Calculated properties

FeKFCl2 in P4/mmm, point defect O_F, 1 in 6 / PBE0 / calculated highest occupied to lowest unoccupied eigenvalue gap 2.156 eV / total magnetization of the cell 1 Bohr magnetons / largest local magnetic moment (spin contribution) 3.788 Bohr magnetons